## cubic KSrP (potassium strontium phosphide) (F-43m)
DFT-PBEsol results
lowest zone-center optical phonon frequency (negative if imaginary): 132.2 cm-1
mean electronic dielectric constant ε<sub>∞</sub>: 5.630
lattice thermal conductivity at 300 K, averaged over x, y and z: 3.916 W/m-K
average lattice thermal conductivity of the isotopically pure crystal at 300 K: 3.933 W/m-K
static refractive index n(0) averaged over directions: 2.373
linear birefringence (e-ray index minus o-ray index): 0.000

## monoclinic Cu<sub>2</sub>GeSTe<sub>2</sub> (Cm)
HSE12s+SOC results
mean atomic volume: 24 Å3/atom

## cubic intermetallic Nb<sub>6</sub>IrRh (Pm-3)
DFT-r2SCAN results
formation enthalpy: -0.4 eV/atom

## orthorhombic Ta<sub>4</sub>SiCN<sub>2</sub> (Pmm2)
optB88-vdW results
remark: doubtful: the average over energy may be far from the value at the Fermi level itself, and can even change the other way
electronic density of states near the Fermi level (within about 0.2 eV): 0.351 states/eV per atom

## rhombohedral intermetallic CuPt (R-3m)
DFT-r2SCAN results
remark: without LO-TO splitting
highest phonon wavenumber at q = 0 (without LO–TO splitting): 257 cm-1

## cubic Y<sub>4</sub>SbAs<sub>3</sub> (Pm-3m)
vdW-DF-C09 results
alloy formation enthalpy from the Fm-3m parent compounds YSb and YAs: 44.92 meV atom⁻¹

## trigonal Hf<sub>2</sub>PtS<sub>3</sub>Se<sub>3</sub> (P3m1)
vdW-DF-C09 results
theoretical smallest direct gap: 1.198 eV

## tetragonal Ti<sub>2</sub>MoSb (titanium molybdenum antimonide) (P4/mmm)
optB88-vdW results
mean atomic volume: 18 Å3/atom